Relaxed structures from a DFT study of N on O's site near the interface of amorphous HfO2 on amorphous InGaZn4O7

They can include metastable forms and reference structures, such as a clean host or a free molecule. Learned potentials proposed many of the starting structures, and made any amorphous part.

A periodic cell (Ga11Hf40In11NO156Zn44, charge +2, net moment 1 μB), relaxed in r2SCAN:
263
Lattice="11 0 0 0 11 0 0 0 26.5684" pbc="T T T"
O 4.37 8.598 0.168
O 10.956 7.105 0.555
O 2.938 6.46 0.66
In 1.471 2.5 0.827
O 6.76 8.942 0.91
O 9.711 9.48 0.88
Zn 0.157 10.767 1.016
Zn 7.322 7.082 1.077
O 6.149 5.536 1.32
Zn 5.9 1.754 1.396
Zn 2.81 8.341 1.433
O 1.273 4.458 1.482
O 5.149 10.948 1.541
O 1.815 9.928 1.585
In 7.972 10.483 1.571
O 10.86 1.549 1.996
Zn 4.404 6.022 1.971
Zn 3.308 0.023 2.164
Zn 10.196 7.936 2.165
O 7.79 1.394 2.337
O 2.619 1.834 2.463
Zn 5.496 9.102 2.474
O 5.418 3.18 2.592
O 8.887 4.088 2.603
Zn 6.915 4.327 2.648
Ga 9.3 2.326 2.719
O 8.443 7.233 2.743
O 4.182 7.789 2.912
Zn 1.484 5.155 3.216
O 3.454 5.386 3.616
O 7.013 9.899 3.581
Zn 0.987 1.806 3.688
In 3.736 3.178 3.711
O 0.123 6.491 3.698
In 9.067 5.654 4.016
O 10.219 9.138 3.968
O 3.971 10.57 4.039
Zn 8.178 8.593 4.344
Zn 5.784 0.202 4.358
O 9.974 1.868 4.467
O 1.731 3.472 4.454
O 7.113 4.851 4.593
Ga 3.571 7.019 4.621
O 2.14 8.336 4.676
Zn 10.128 10.929 4.683
Ga 0.347 7.935 4.841
O 5.04 2.02 5.021
O 1.266 0.296 5.129
Ga 2.723 10.018 5.187
Zn 6.345 3.347 5.42
O 8.299 7.131 5.614
O 5.009 7.39 5.746
O 10.056 4.867 5.782
Zn 1.087 4.634 5.9
Zn 9.558 2.975 6.046
Zn 6.456 6.124 5.974
O 8.861 10.604 6.086
O 2.387 6.063 6.225
O 5.981 10.837 6.43
Ga 1.228 1.366 6.646
Zn 4.667 1.304 6.756
O 7.747 2.473 6.775
O 5.324 4.485 6.821
N 0.342 8.006 6.826
Zn 5.368 8.984 6.77
O 0.427 2.967 6.947
O 3.315 9.547 6.93
Ga 7.581 0.592 6.96
In 9.323 6.247 7.209
Zn 3.701 5.284 7.433
O 2.883 1.221 7.466
Zn 2.179 7.753 7.63
O 10.276 8.252 7.658
Zn 9.774 10.198 7.722
O 0.374 0.249 7.861
O 7.514 5.565 7.977
In 6.553 3.694 8.394
O 6.397 8.389 8.398
O 5.305 2.016 8.467
Ga 2.738 10.555 8.509
O 8.177 0.106 8.693
Zn 0.601 3.879 8.723
O 10.584 5.536 8.709
O 3.586 6.877 8.818
O 2.561 4.187 8.872
O 1.815 9.081 9.126
Zn 3.353 2.452 9.194
Zn 4.537 8.418 9.507
Ga 0.378 1.002 9.56
In 6.677 6.513 9.641
O 4.28 10.339 9.65
O 10.601 2.596 9.834
O 2.157 0.876 9.957
Zn 5.513 0.907 10
O 5.344 4.916 10.018
In 7.355 9.491 9.969
Zn 8.378 1.446 10.345
O 7.399 3.162 10.359
In 3.287 5.515 10.448
O 10.291 10.838 10.413
Ga 10.275 5.941 10.457
In 0.247 9.03 10.464
O 8.423 6.162 10.837
O 5.963 8.041 10.9
O 4.221 2.171 10.997
O 0.569 7.098 11.038
O 6.899 0.189 11.1
O 8.9 8.866 11.279
Zn 5.652 3.485 11.413
Zn 8.421 4.306 11.619
In 3.311 10.941 11.599
O 10.423 4.575 11.698
Zn 10.767 2.66 11.832
O 1.622 9.74 12.026
O 2.309 4.563 12.053
O 3.749 6.869 12.099
Zn 9.398 10.607 12.193
O 9.093 1.584 12.262
Zn 2.134 7.9 12.265
Zn 2.793 2.646 12.396
Zn 8.335 7.437 12.524
O 4.759 9.774 12.612
Ga 5.152 7.96 12.698
O 1.043 1.807 12.946
Zn 6.373 10.858 13.011
Zn 0.542 5.438 13.087
O 5.15 4.053 13.188
O 3.731 0.98 13.409
O 6.604 7.035 13.405
O 8.189 4.105 13.522
Zn 3.467 5.12 13.626
O 6.552 1.667 13.789
O 9.565 6.661 13.841
O 1.399 7.068 13.801
O 10.197 9.921 13.799
Zn 1.004 10.864 13.759
Ga 8.301 2.28 13.861
Zn 6.51 5.105 13.98
O 7.229 9.591 14.211
O 2.954 3.209 14.388
Zn 10.761 8.099 14.376
O 10.917 4.244 14.604
Zn 4.07 10.28 14.64
Hf 4.814 2.272 14.696
O 4.539 8.181 14.671
O 2.198 9.69 14.88
Hf 1.142 2.689 14.986
O 9.353 1.502 15.152
Hf 9.284 5.256 15.342
O 3.123 5.741 15.447
Hf 8.77 10.318 15.358
Hf 2.586 7.688 15.472
Hf 6.535 7.833 15.547
O 1.021 0.84 15.582
O 7.279 5.883 15.612
O 4.763 0.684 15.986
O 5.099 3.764 16.048
O 8.479 8.339 16.103
O 8.21 3.731 16.184
O 0.668 7.861 16.169
O 7.545 0.452 16.51
O 10.313 9.948 16.552
O 1.815 3.314 16.797
Hf 1.347 10.28 16.896
O 5.403 6.595 16.999
O 5.875 9.121 16.977
O 9.815 6.011 17.115
Hf 8.736 2.055 17.219
Hf 3.373 4.631 17.151
O 2.926 8.793 17.191
Hf 6.609 4.701 17.379
Hf 10.122 8.014 17.483
Hf 5.857 0.081 17.661
O 1.966 0.718 18.08
O 10.232 3.496 18.063
Hf 4.496 7.926 18.2
O 10.171 0.996 18.256
O 7.25 2.864 18.313
O 2.981 6.252 18.302
Hf 0.899 2.31 18.517
O 4.892 4.279 18.501
O 0.349 9.387 18.636
O 7.682 5.795 18.722
O 8.754 8.665 18.905
O 7.505 0.302 18.978
O 4.758 9.882 18.961
O 5.095 1.494 19.194
O 2.316 3.818 19.19
Hf 9.553 5.1 19.189
O 0.268 6.835 19.295
Hf 9.36 10.602 19.568
O 5.639 7.416 19.836
Hf 4.184 3.232 20.092
Hf 1.825 5.673 20.095
Hf 7.2 1.984 20.314
Hf 7.662 7.705 20.31
O 8.638 3.632 20.382
Hf 1.069 8.774 20.386
O 0.618 1.995 20.508
O 2.389 10.313 20.549
Hf 4.35 10.97 20.548
O 2.739 7.56 20.626
O 10.938 4.667 20.735
O 8.979 1.119 20.834
O 8.966 6.396 20.932
O 10.869 10.339 21.049
O 5.893 3.411 21.104
O 3.325 1.671 21.166
O 3.558 4.986 21.193
O 8.345 9.512 21.277
O 6.158 0.511 21.421
Hf 10.002 2.736 21.573
Hf 4.681 7.369 21.677
Hf 1.576 0.718 21.832
O 4.692 9.44 21.885
O 10.943 7.969 22.058
O 6.697 7.989 22.17
O 1.393 5.923 22.314
Hf 10.2 5.889 22.474
O 5.739 5.876 22.646
O 7.846 2.518 22.669
Hf 6.56 10.041 22.73
Hf 9.873 9.857 22.846
O 10.831 1.138 22.945
O 1.714 3.228 22.939
Hf 6.535 4.056 22.972
O 1.62 9.705 22.984
Hf 2.936 4.654 23.143
O 10.289 3.931 23.209
O 8.265 5.472 23.439
O 3.561 7.278 23.364
Hf 1.531 7.693 23.458
O 4.614 3.466 23.625
O 8.266 10.867 23.565
O 2.379 0.975 23.762
O 8.829 8.248 23.779
Hf 7.095 7.062 24.092
O 5.707 0.569 24.227
Hf 0.521 2.462 24.482
O 10.953 6.703 24.481
O 6.017 8.866 24.517
Hf 7.748 1.496 24.653
O 10.771 9.662 24.736
Hf 4.053 1.868 24.844
Zn 9.122 4.132 24.906
O 2.451 5.67 24.858
O 7.167 3.562 24.973
Hf 1.831 10.42 24.97
O 9.532 2.077 25.113
O 5.588 6.102 25.262
O 2.142 8.409 25.28
Hf 3.903 7.155 25.472
O 2.383 2.908 25.564
Hf 9.845 8.078 25.633
O 10.971 4.09 25.745
O 3.642 0.011 25.776
O 8.186 6.977 25.904
O 0.819 0.863 26.038
Hf 5.531 10.164 26.065
O 7.245 0.391 26.33
Zn 5.879 4.386 26.255
O 5.085 2.591 26.381
Hf 1.083 5.625 26.401

A periodic cell (Ga11Hf40In11NO156Zn44, charge +3, net moment 2 μB), relaxed in r2SCAN:
263
Lattice="11 0 0 0 11 0 0 0 26.5684" pbc="T T T"
O 4.365 8.556 0.138
O 10.968 7.031 0.514
O 2.942 6.415 0.644
In 1.512 2.383 0.874
O 6.779 8.897 0.882
O 9.73 9.414 0.876
Zn 7.288 7.027 1.015
Zn 0.206 10.672 1.077
O 6.176 5.469 1.315
Zn 5.879 1.697 1.393
Zn 2.805 8.292 1.356
O 1.32 4.364 1.469
In 7.995 10.446 1.518
O 5.115 10.889 1.549
O 1.796 9.805 1.803
Zn 4.404 5.92 1.896
O 10.886 1.455 2.055
Zn 10.169 7.843 2.081
Zn 3.32 10.917 2.28
O 7.77 1.314 2.351
Zn 5.529 9.089 2.431
O 2.621 1.722 2.543
O 5.405 3.153 2.567
O 8.883 3.945 2.654
Zn 6.919 4.269 2.665
O 8.465 7.093 2.726
Ga 9.305 2.181 2.767
O 4.264 7.731 2.847
Zn 1.531 5.03 3.216
O 3.495 5.327 3.595
O 0.156 6.386 3.625
O 7.037 9.836 3.57
In 3.764 3.083 3.744
Zn 0.974 1.677 3.781
In 9.123 5.525 3.989
O 10.22 9.059 3.953
Zn 8.155 8.437 4.178
O 4.025 10.491 4.169
Zn 5.872 0.14 4.44
O 9.944 1.687 4.521
O 1.733 3.387 4.457
Ga 3.719 6.986 4.476
O 7.137 4.909 4.61
Ga 0.461 7.886 4.616
O 2.242 8.23 4.802
Zn 10.062 10.761 4.889
O 5.141 1.984 5.004
O 1.233 0.142 5.249
Ga 2.74 9.972 5.282
Zn 6.446 3.326 5.416
O 10.038 4.755 5.766
O 8.214 7.29 5.767
Zn 1.022 4.442 5.934
O 4.877 7.372 5.879
Zn 9.56 2.843 6.07
Zn 6.412 6.11 6.054
O 2.361 5.813 6.233
O 8.897 10.452 6.371
O 6.082 10.863 6.496
N 0.037 7.713 6.567
Ga 1.219 1.107 6.839
Zn 4.797 1.364 6.786
O 7.775 2.453 6.811
O 5.32 4.401 6.752
Zn 5.296 9.067 6.879
O 0.364 2.7 6.992
Zn 8.276 8.8 7.124
O 3.275 9.472 7.075
Ga 7.698 0.596 7.177
Zn 2.811 7.45 7.233
Zn 3.595 4.824 7.31
In 9.386 6.125 7.261
O 2.983 1.252 7.433
O 0.789 8.049 7.484
O 7.453 5.571 7.862
O 6.592 8.521 8.229
O 0.904 10.821 8.181
In 6.566 3.759 8.429
O 5.313 2.116 8.503
O 9.168 7.828 8.57
Ga 2.879 10.672 8.571
O 10.471 5.136 8.718
Zn 0.565 3.582 8.79
O 2.507 4.128 8.837
O 3.539 6.942 8.919
O 8.033 0.27 8.957
Zn 3.389 2.469 9.219
In 6.769 6.685 9.515
O 4.521 10.447 9.517
Ga 0.515 0.683 9.793
O 10.635 2.256 9.905
O 5.412 5.038 9.936
Zn 4.105 8.454 9.944
In 10.275 8.777 9.965
In 6.953 9.707 10.01
O 2.33 0.941 10.088
Zn 5.515 1.176 10.15
Zn 8.332 1.546 10.433
O 7.413 3.267 10.401
In 3.339 5.453 10.393
Ga 10.198 5.812 10.371
O 2.478 9.246 10.731
O 0.324 7.192 10.757
O 5.836 8.057 10.811
O 8.377 6.169 10.854
O 10.815 10.478 10.911
O 4.243 2.451 11.023
O 6.783 0.359 11.285
O 8.562 9.03 11.307
Zn 5.698 3.709 11.418
In 3.405 10.896 11.632
Zn 8.383 4.381 11.716
O 10.404 4.531 11.688
Zn 1.895 7.831 11.82
Zn 10.766 2.631 11.865
O 2.248 4.577 11.993
O 3.716 6.806 12.117
Zn 9.336 10.617 12.217
O 9.095 1.589 12.304
Zn 2.788 2.664 12.395
Zn 8.247 7.463 12.483
O 4.829 9.771 12.642
Ga 5.079 7.936 12.713
Zn 0.554 5.454 13.028
O 1.033 1.852 13.05
Zn 6.387 10.89 13.143
O 5.168 4.115 13.204
O 3.77 1.02 13.36
O 6.553 7.058 13.409
Zn 3.483 5.206 13.517
O 1.322 7.236 13.514
O 8.198 4.133 13.597
O 9.487 6.705 13.795
O 10.158 9.989 13.844
O 6.577 1.707 13.907
Ga 8.317 2.303 13.908
Zn 0.782 0.114 14.001
Zn 6.491 5.135 14.067
Zn 10.69 8.139 14.28
O 7.227 9.604 14.32
O 2.982 3.275 14.368
O 10.958 4.365 14.613
Hf 4.825 2.333 14.704
O 4.522 8.252 14.672
O 2.1 9.826 14.705
Zn 4.042 10.327 14.651
Hf 1.201 2.857 15.073
O 9.365 1.522 15.195
Hf 2.497 7.789 15.238
Hf 9.276 5.328 15.331
O 3.057 5.85 15.333
Hf 6.546 7.897 15.539
Hf 8.788 10.31 15.461
O 7.275 5.953 15.654
O 1.026 1.029 15.76
O 4.734 0.721 15.983
O 5.144 3.847 16.007
O 0.623 7.724 16.013
O 8.227 3.793 16.204
O 8.507 8.356 16.158
O 7.569 0.461 16.588
O 10.419 9.935 16.564
O 1.905 3.475 16.853
O 5.284 6.552 16.976
O 2.923 8.842 16.988
O 5.881 9.117 17.009
Hf 1.414 10.356 16.96
Hf 3.44 4.841 17.084
O 9.773 6.008 17.137
Hf 8.767 2.111 17.216
Hf 6.613 4.723 17.39
Hf 10.23 7.979 17.495
Hf 5.822 0.103 17.67
O 10.238 3.504 18.07
Hf 4.425 7.956 18.139
O 2.002 0.77 18.175
O 10.135 0.981 18.286
O 7.236 2.86 18.299
O 2.948 6.33 18.352
Hf 0.904 2.361 18.55
O 4.866 4.303 18.477
O 0.585 9.265 18.573
O 7.642 5.854 18.741
O 8.853 8.659 18.927
O 4.621 9.931 18.903
O 7.392 0.247 19.051
O 5.075 1.525 19.196
Hf 9.534 5.138 19.196
O 0.183 6.746 19.238
O 2.241 3.834 19.313
Hf 9.258 10.631 19.589
O 5.576 7.461 19.787
Hf 4.146 3.266 20.067
Hf 1.752 5.677 20.139
Hf 7.139 2 20.311
Hf 7.629 7.696 20.251
O 8.591 3.64 20.376
Hf 1.073 8.84 20.437
O 0.547 2.018 20.515
Hf 4.317 10.995 20.543
O 2.358 10.37 20.597
O 2.652 7.567 20.722
O 10.87 4.679 20.772
O 8.903 1.132 20.856
O 8.912 6.403 20.939
O 10.8 10.351 21.016
O 5.85 3.425 21.11
O 3.303 1.709 21.157
O 3.557 5.03 21.206
O 8.273 9.516 21.274
O 6.101 0.536 21.45
Hf 9.928 2.748 21.589
Hf 4.655 7.324 21.646
Hf 1.544 0.794 21.841
O 4.675 9.418 21.831
O 10.916 7.936 22.033
O 6.668 7.947 22.131
O 1.36 5.869 22.324
Hf 10.141 5.889 22.489
O 7.819 2.514 22.684
O 5.711 5.858 22.665
Hf 6.534 10.005 22.681
Hf 9.85 9.834 22.833
O 1.67 3.156 22.929
O 1.537 9.679 22.947
O 10.793 1.119 22.964
Hf 6.49 4.035 22.984
Hf 2.892 4.595 23.125
O 10.254 3.913 23.236
O 8.223 5.433 23.438
O 3.557 7.28 23.36
Hf 1.525 7.662 23.414
O 4.571 3.435 23.639
O 8.232 10.824 23.567
O 8.828 8.186 23.737
O 2.382 0.932 23.753
Hf 7.068 7.041 24.061
O 5.666 0.554 24.247
O 10.954 6.673 24.447
Hf 0.454 2.443 24.512
O 6.006 8.849 24.491
Hf 7.717 1.46 24.64
O 10.725 9.646 24.729
O 2.454 5.618 24.843
Hf 4.019 1.829 24.852
Zn 9.067 4.113 24.917
Hf 1.79 10.386 24.928
O 7.128 3.52 24.984
O 9.493 2.033 25.143
O 5.585 6.077 25.274
O 2.114 8.385 25.257
Hf 3.894 7.115 25.435
O 2.315 2.869 25.576
Hf 9.852 8.022 25.589
O 10.902 4.074 25.751
O 3.597 10.964 25.782
O 8.188 6.94 25.874
Hf 5.499 10.139 26.037
O 0.81 0.784 26.082
O 7.198 0.376 26.337
Zn 5.851 4.333 26.254
O 5.021 2.558 26.405
Hf 1.091 5.534 26.391

A periodic cell (Ga11Hf40In11NO156Zn44, charge +2, net moment 1 μB), relaxed in r2SCAN:
263
Lattice="11 0 0 0 11 0 0 0 26.5684" pbc="T T T"
O 4.372 8.556 0.144
O 10.967 7.041 0.546
O 2.945 6.406 0.657
In 1.533 2.403 0.85
O 6.785 8.889 0.926
O 9.737 9.42 0.921
Zn 7.333 7.035 1.068
Zn 0.199 10.693 1.067
O 6.226 5.468 1.327
Zn 5.937 1.687 1.375
O 1.31 4.367 1.449
Zn 2.857 8.28 1.462
In 7.996 10.43 1.573
O 5.171 10.88 1.56
O 1.838 9.847 1.671
Zn 4.461 5.948 1.906
O 10.927 1.453 2.065
Zn 10.238 7.883 2.149
Zn 3.348 10.944 2.204
O 7.812 1.302 2.387
O 2.664 1.75 2.485
Zn 5.545 9.073 2.509
O 5.496 3.134 2.555
O 8.952 3.936 2.614
Zn 6.986 4.27 2.67
Ga 9.348 2.169 2.785
O 8.501 7.118 2.766
O 4.285 7.703 2.853
Zn 1.578 5.047 3.182
O 3.538 5.296 3.54
O 0.207 6.408 3.581
O 7.045 9.834 3.634
In 3.81 3.107 3.675
Zn 1.031 1.677 3.768
In 9.23 5.514 3.931
O 10.247 9.031 4.011
O 4.018 10.614 4.116
Zn 8.213 8.456 4.246
O 1.778 3.385 4.42
Zn 5.864 0.161 4.46
O 9.97 1.696 4.544
O 2.278 8.305 4.483
O 7.263 4.911 4.601
Ga 3.662 6.937 4.554
Ga 0.514 7.847 4.7
Zn 10.139 10.753 4.918
O 5.166 2.057 4.987
O 1.238 0.193 5.244
Ga 2.734 9.965 5.176
Zn 6.482 3.379 5.436
O 10.168 4.828 5.746
O 5.047 7.422 5.684
Zn 1.209 4.492 5.908
O 8.27 7.314 5.863
Zn 9.651 2.921 6.048
Zn 6.494 6.168 5.976
O 2.519 5.928 6.072
O 8.895 10.424 6.354
N 0.693 7.866 6.605
O 6.039 10.954 6.568
Zn 4.623 1.437 6.681
Ga 1.187 1.171 6.845
O 7.848 2.51 6.773
O 5.446 4.521 6.766
Zn 5.236 9.015 6.822
O 3.276 9.511 6.92
Ga 7.753 0.653 7.035
O 0.436 2.829 6.992
In 9.431 6.107 7.232
Zn 8.268 8.797 7.243
Zn 3.775 5.203 7.373
O 10.626 7.962 7.401
O 2.919 1.189 7.506
Zn 2.421 7.676 7.524
O 7.599 5.558 7.995
O 6.498 8.489 8.184
O 0.666 10.974 8.184
O 5.236 2.188 8.423
In 6.58 3.772 8.448
Ga 2.708 10.48 8.578
O 3.702 6.767 8.681
Zn 0.642 3.791 8.781
O 2.589 4.174 8.804
O 10.566 5.397 8.804
O 7.816 0.418 8.902
Zn 5.814 0.494 9.028
O 8.901 8.447 9.105
Zn 3.359 2.42 9.187
O 2.035 8.862 9.334
In 10.902 8.963 9.368
O 4.409 10.256 9.431
In 6.736 6.693 9.514
Zn 4.189 8.329 9.807
Ga 0.585 0.827 9.89
O 10.925 2.481 9.989
O 5.431 5.042 9.985
O 2.412 0.736 10.136
In 7.376 9.547 10.063
O 7.414 3.349 10.444
In 3.381 5.418 10.38
Ga 10.12 6.037 10.458
Zn 7.964 1.527 10.624
O 5.948 8.117 10.81
O 10.762 10.504 10.78
O 8.316 6.286 10.949
O 0.109 7.485 10.876
O 4.046 2.584 11.036
O 6.37 0.406 11.052
In 4.186 0.419 11.399
Zn 5.663 3.593 11.393
O 3.621 7.315 11.553
Zn 1.788 7.779 11.638
Zn 8.377 4.481 11.748
O 10.419 4.705 11.73
Zn 10.698 2.777 11.899
O 8.131 9.437 11.993
O 2.348 4.787 12.139
O 9.071 1.618 12.256
Zn 9.592 10.656 12.25
Zn 2.677 2.705 12.463
Zn 8.194 7.569 12.575
Ga 5.049 8.018 12.628
O 4.787 9.846 12.65
Zn 6.648 10.654 12.961
O 0.944 1.981 13.142
Zn 0.586 5.561 13.093
O 5.187 4.094 13.202
O 3.796 1.129 13.358
O 6.445 7.06 13.409
O 1.387 7.377 13.483
O 8.199 4.131 13.618
Zn 3.518 5.039 13.73
O 6.597 1.59 13.81
O 9.473 6.767 13.824
Ga 8.295 2.287 13.889
O 10.229 10.057 13.957
Zn 0.826 0.225 14.09
Zn 6.483 5.145 14.077
Zn 10.71 8.184 14.267
O 2.986 3.242 14.474
O 7.123 9.613 14.521
Zn 4.033 10.393 14.512
O 4.469 8.249 14.609
Hf 4.894 2.283 14.701
O 10.985 4.467 14.66
O 2.109 9.947 14.856
O 9.33 1.54 15.2
Hf 1.181 2.935 15.175
Hf 2.503 7.851 15.243
Hf 9.261 5.377 15.349
O 3.02 5.889 15.374
Hf 8.783 10.294 15.522
Hf 6.51 7.915 15.56
O 7.256 5.974 15.661
O 0.953 1.123 15.884
O 4.773 0.719 15.993
O 5.171 3.871 15.987
O 0.609 7.761 16.006
O 8.237 3.826 16.233
O 8.515 8.34 16.202
O 7.598 0.456 16.664
O 10.398 9.961 16.673
O 1.92 3.541 16.938
O 5.226 6.526 17.001
O 2.918 8.814 17.03
Hf 1.414 10.366 16.998
Hf 3.474 4.886 17.126
O 5.862 9.086 17.068
Hf 8.792 2.129 17.217
O 9.775 6.012 17.156
Hf 6.618 4.708 17.395
Hf 10.251 7.972 17.528
Hf 5.817 0.09 17.7
O 10.255 3.513 18.073
O 2.017 0.764 18.23
Hf 4.409 7.954 18.185
O 10.115 1.001 18.347
O 7.237 2.831 18.296
O 2.952 6.318 18.438
O 4.873 4.273 18.493
Hf 0.905 2.354 18.585
O 0.656 9.211 18.602
O 7.639 5.844 18.748
O 4.593 9.933 18.936
O 8.879 8.642 18.972
O 7.351 0.194 19.113
O 5.08 1.518 19.227
Hf 9.534 5.135 19.21
O 0.171 6.698 19.251
O 2.224 3.811 19.404
Hf 9.237 10.626 19.621
O 5.575 7.452 19.823
Hf 4.144 3.264 20.1
Hf 1.733 5.658 20.194
Hf 7.128 1.988 20.32
Hf 7.63 7.691 20.281
O 8.587 3.619 20.374
O 0.523 2.009 20.542
Hf 1.082 8.854 20.487
Hf 4.324 10.994 20.586
O 2.365 10.375 20.673
O 10.846 4.671 20.809
O 2.63 7.552 20.813
O 8.881 1.121 20.89
O 8.892 6.381 20.966
O 10.783 10.341 21.034
O 5.859 3.421 21.131
O 3.311 1.714 21.178
O 3.558 5.011 21.267
O 8.266 9.507 21.307
O 6.097 0.547 21.501
Hf 9.905 2.744 21.613
Hf 4.662 7.305 21.687
Hf 1.544 0.823 21.882
O 4.699 9.408 21.852
O 10.921 7.894 22.042
O 6.677 7.929 22.165
O 1.356 5.816 22.367
Hf 10.126 5.887 22.523
O 7.837 2.522 22.716
O 5.724 5.848 22.7
Hf 6.561 9.992 22.699
O 1.646 3.066 22.909
Hf 9.886 9.821 22.881
O 10.789 1.099 23.008
Hf 6.486 4.024 23.011
O 1.443 9.657 22.986
Hf 2.859 4.519 23.161
O 10.25 3.902 23.264
O 3.586 7.318 23.401
Hf 1.548 7.628 23.423
O 8.229 5.428 23.477
O 4.57 3.41 23.644
O 8.254 10.821 23.592
O 2.459 0.851 23.749
O 8.855 8.171 23.759
Hf 7.075 7.04 24.101
O 5.685 0.553 24.285
Hf 0.417 2.445 24.541
O 10.966 6.677 24.479
O 6.059 8.863 24.517
Hf 7.719 1.447 24.665
O 2.45 5.618 24.836
O 10.703 9.677 24.807
Hf 4.036 1.8 24.868
O 7.118 3.509 25.01
Zn 9.053 4.121 24.951
Hf 1.793 10.37 24.965
O 9.482 2.042 25.197
O 5.589 6.077 25.301
O 2.105 8.37 25.265
O 2.315 2.88 25.521
Hf 3.89 7.108 25.471
Hf 9.861 8.027 25.633
O 10.897 4.091 25.763
O 3.607 10.965 25.83
O 8.196 6.943 25.905
O 0.815 0.818 26.069
Hf 5.515 10.13 26.077
Zn 5.853 4.33 26.288
O 7.218 0.382 26.376
O 5.004 2.563 26.427
Hf 1.089 5.561 26.395
